When the formation of solid NiSi from gaseous Ni(PF3)4 and SiH2Cl2 with release of 4 PF3(g) and 2 HCl(g) is calculated with optB88-vdW//rev-vdW-DF2 (remark: this method missed its lab check, putting depositions too far uphill), the reaction free energy ΔG(T = 200 °C, p_i = 1 bar for each gas) is -0.64 eV, the reaction free energy ΔG(T = 300 °C, p_i = 1 bar for each gas) is -1.23 eV and the reaction free energy ΔG(T = 400 °C, p_i = 1 bar for each gas) is -1.81 eV.